Q: What does r²SCAN+rVV10 give for Na/Nb co-doped CaTiO3 perovskite (1 Na replacing Ca and 1 Nb replacing Ti per 8 f.u.) (one quasi-random cell, stress-free, space group P1) (remark: not checked against measurements)?
A: The proportion of the valence band edge derived from oxygen states is 0.95, the Ti-projected weight of the conduction band edge is 0.79, the Nb-projected weight of the conduction band edge is 0.14 and the O-projected weight of the conduction band edge is 0.05.